{"compound": "Fe2AsI", "system": "two-dimensional structure", "method": "DFT (PBEsol)", "net magnetic moment μ [μB/atom]": 1.21}